Simulation summary

Task: estimate the r²SCAN result for potassium hexafluoroiridate(V) (KIrF<sub>6</sub>) (R-3, No. 148).
Answer: net magnetic moment μ 0.0 μ_B/atom

Q: What does r²SCAN give for CoFe<sub>4</sub>V (P3m1, No. 156)?
A: The crystallographic density D<sub>x</sub> is 7.75 g/cc, the energy relative to the most stable decomposition products is 25 meV atom⁻¹, the atomization energy per atom is 4.80 eV atom⁻¹ and the density of states at the Fermi level is 0.42 per eV per atom.

Task: estimate the r²SCAN result for Rh<sub>6</sub>MnRe (P4/mmm, No. 123).
Answer: shear modulus 152 GPa and Young's modulus 382 GPa

Task: estimate the r²SCAN result for the (10-10) face of Sr<sub>3</sub>NaSbO<sub>6</sub> (R-3c, No. 167).
Answer: surface energy per unit area 1.3 J m-2

Q: What does r²SCAN give for L12 Pt<sub>3</sub>V?
A: The calculated bandgap energy is 0.0 eV.

Task: estimate the derived from the RPA on formation and cohesion (on r²SCAN's orbitals) result for Nb<sub>2</sub>AgLaO<sub>7</sub> (P4/mmm, No. 123).
Answer: random-phase approximation (RPA) formation energy E<sub>f</sub> normalized per O atom -4.17 eV

Task: estimate the r²SCAN result for the (0001) face of Pt<sub>3</sub>U (P6<sub>3</sub>/mmc, No. 194).
Answer: vacuum work function 4.3 eV

Q: What does HSE06 give for Ga<sub>2</sub>Si<sub>2</sub>O<sub>7</sub> (P2<sub>1</sub>/c, No. 14)?
A: The calculated bandgap energy is 5.8 eV.

Q: What does r²SCAN give for Cr<sub>2</sub>LaSi<sub>2</sub>C (P4/mmm, No. 123)?
A: The shear modulus is 101.7 GPa and the Young's modulus is 246 GPa.

Q: What does r²SCAN give for Pd<sub>2</sub>PrSi (Pnma, No. 62)?
A: The volume is 19 Å^3/atom.

Q: What does PBEsol give for MnCrB<sub>3</sub> (Cmcm, No. 63)?
A: The formation energy is -0.5 eV atom⁻¹.

When AlP3O9 (tetragonal) is measured, the density is 2.78 g/cm³.
Task: estimate the r²SCAN+rVV10 result for aluminium metaphosphate (AlP<sub>3</sub>O<sub>9</sub>) (Cc, No. 9).
Answer: crystallographic density D<sub>x</sub> 2.94 g/cc, energy relative to the most stable decomposition products 10 meV atom⁻¹ and atomization energy per atom 5.64 eV atom⁻¹

Q: What does HSE06 give for cubic double perovskite BiYBa<sub>2</sub>O<sub>6</sub>?
A: The calculated bandgap energy is 3.9 eV.

Task: estimate the r²SCAN result for the (121) surface of MnNi4 (I4/m).
Answer: vacuum work function 4.8 eV

Task: estimate the AFQMC on cohesion (with the RPA's size correction) result for dipotassium cyanamide (K<sub>2</sub>CN<sub>2</sub>) (C2/m, No. 12).
Answer: AFQMC cohesive energy 4.337 eV atom⁻¹ and correlation share of E<sub>coh</sub> 42 %

Task: estimate the r²SCAN result for the (110) surface of Ti5Si4 (P41212).
Answer: vacuum work function 4.6 eV

Task: estimate the r²SCAN result for the (312) face of AlMn<sub>2</sub>Si (I4/mmm, No. 139).
Answer: vacuum work function 4.4 eV

Q: What does r²SCAN give for Ga<sub>2</sub>Mn<sub>2</sub>LuC (P4/mmm, No. 123)?
A: The shear modulus is 72.6 GPa and the Young's modulus is 181 GPa.

Q: What does r²SCAN give for BaMn2Ru4O11 (C2/c)?
A: The largest atom-resolved magnetic moment is 3.52 μ_B, the net magnetization is 0.11 T and the E(lowest non-FM order) − E(FM) is -108 meV per magnetic atom.

Q: What does r²SCAN give for Al<sub>3</sub>Fe<sub>4</sub>Ti<sub>2</sub> (P-3m1, No. 164)?
A: The volume is 13 Å^3/atom.

Q: What does r²SCAN give for Sn<sub>4</sub>Co<sub>8</sub>Y<sub>3</sub> (P6<sub>3</sub>mc, No. 186)?
A: The shear modulus is 48 GPa and the Young's modulus is 127 GPa.

Q: What does revTPSS give for CaCu5-type Cu<sub>5</sub>Y?
A: The crystallographic density D<sub>x</sub> is 7.87 g/cc and the density of states at the Fermi level is 0.53 per eV per atom.

Task: estimate the the RPA on the bulk modulus (on r²SCAN's orbitals) result for PtCaSi (Pnma, No. 62).
Answer: B<sub>RPA</sub> 112 GPa

Q: What does r²SCAN+rVV10 give for Cd<sub>5</sub>Te<sub>4</sub>Se (I-4, No. 82)?
A: The volume is 33 Å^3/atom.

Task: estimate the r²SCAN result for the (101) face of calcium tetraboride (CaB<sub>4</sub>) (P4/mbm, No. 127).
Answer: surface energy per unit area 2.1 J m-2

Q: What does r²SCAN give for ZnNd<sub>4</sub>S<sub>3</sub> (I4/mmm, No. 139)?
A: The volume is 25 Å^3/atom.

Task: estimate the r²SCAN+U result for VCu<sub>2</sub>Sr<sub>2</sub>F<sub>12</sub> (P-1, No. 2).
Answer: crystallographic density D<sub>x</sub> 4.51 g/cc and energy relative to the most stable decomposition products 28 meV atom⁻¹

Q: What does r²SCAN give for Ga<sub>3</sub>Fe<sub>3</sub>Mn<sub>2</sub> (C2/m, No. 12)?
A: The net magnetic moment μ is 0.0 μ_B/atom.

Task: estimate the r²SCAN result for Ta5Mo11 (P4/mmm).
Answer: volume 16 Å^3/atom

Q: What does r²SCAN give for Hf<sub>2</sub>CS MAX phase (P6<sub>3</sub>/mmc, No. 194)?
A: The volume is 15 Å^3/atom.

Task: estimate the HSE06 result for MnV2O5 (Cmcm).
Answer: volume 13 Å^3/atom

In the lab, InP (F-43m) shows a band gap of 1.34 eV (298 K) and a band gap of 1.34 eV (zinc blende, 300 K).
Task: estimate the HSE06 result for zinc-blende indium monophosphide.
Answer: calculated min. direct gap 1.35 eV and calculated E<sub>g</sub> (with SOC) 1.32 eV